Simulation summary

| Compound | Case | Theory | Remark | Aluminum-27 nuclear quadrupole coupling eQV_zz/h [MHz] | Atomic spin population (Voronoi partitioning) [electrons] |
|---|---|---|---|---|---|
| 2H-AlN | P$_{Al}$, charge -1, spin 1/2, about Cs symmetry, nucleus: Al with 4 N at 1.88 to 1.90 Å, 5.03 Å from the atom with the most spin, mean of 2 alike | PBEsol on HSE06 geometries | this charge is never the stable one | 1.56 | 0.003 |
| alpha-Al$_{2}$O$_{3}$ | N$_{O}$, charge 0, spin 1/2, about C2 symmetry, nucleus: Al with 6 O at 1.85 to 2.02 Å, 4.69 Å from the atom with the most spin, mean of 2 alike | DD-PBE0 on HSE06 geometries | - | 2.66 | 0.002 |